In3PAsSb in P3m1 by DFT (LDA) => heat of formation -0.14 eV per atom